Task: estimate the DFT-r2SCAN result for YZn11Al [C2/m, #12].
Answer: calculated density 6.98 g/cc, E_hull (compound itself excluded from the hull) 8 meV/atom, cohesive energy 2.04 eV/atom and DOS at E_F 0.21 per eV per atom

Q: What does revTPSS give for ZrCu4Si2 [P42/mnm]?
A: The calculated density is 7.21 g/cc and the DOS at E_F is 0.35 per eV per atom.

Task: estimate the DFT-r2SCAN result for SrSn3S4 [Pm, #6].
Answer: calculated density 4.65 g/cc, E_hull (compound itself excluded from the hull) 36 meV/atom and cohesive energy 3.87 eV/atom

Task: estimate the DFT-r2SCAN result for MgPtO3 [R-3, #148].
Answer: calculated density 8.25 g/cc, E_hull (compound itself excluded from the hull) 18 meV/atom and cohesive energy 4.76 eV/atom

Q: What does DFT-r2SCAN give for Fe12SiB5 [I422, #97]?
A: The calculated density is 7.27 g/cc, the E_hull (compound itself excluded from the hull) is 38 meV/atom, the cohesive energy is 5.30 eV/atom and the DOS at E_F is 0.52 per eV per atom.

In the lab, TlTmTe2 (R-3m) shows a density of 7.58 g/cm³ (α-NaFeO2 type, X-ray density).
Q: What does DFT-r2SCAN give for TlTmTe2 [R-3m, #166]?
A: The calculated density is 7.65 g/cc and the E_hull (compound itself excluded from the hull) is -55 meV/atom.

Task: estimate the DFT-r2SCAN result for GdScGe [I4/mmm, #139].
Answer: calculated density 6.45 g/cc, E_hull (compound itself excluded from the hull) 21 meV/atom, cohesive energy 4.82 eV/atom and DOS at E_F 0.44 per eV per atom

Q: What does r²SCAN+rVV10 give for AgZn2GaSe4 [I-42m, #121]?
A: The calculated density is 5.53 g/cc, the E_hull (compound itself excluded from the hull) is 9 meV/atom and the cohesive energy is 3.21 eV/atom.